First-principles data

Crystal & Space group & System & Method & D(E) averaged from about 0.2 eV below to about 0.2 eV above EF [states/eV per atom] \\
\hline
Ti2MoCu & Fm-3m & (110) surface plane, thickness t = 4.3 Å & DFT-PBEsol & 1.408 \\